BeMgSi2P4 (space group I-4, tetragonal) | GLLB-SC | computed GLLB-SC direct–fundamental gap difference: 0.00 eV
SrAs2O6 (space group P-31m) | GLLB-SC | computed GLLB-SC direct–fundamental gap difference: 0.23 eV
Sr3Sc4O9 (space group R3) | GLLB-SC | computed GLLB-SC direct–fundamental gap difference: 0.01 eV
ZrSnO4 (space group Cmmm) | GLLB-SC | computed GLLB-SC direct–fundamental gap difference: 0.00 eV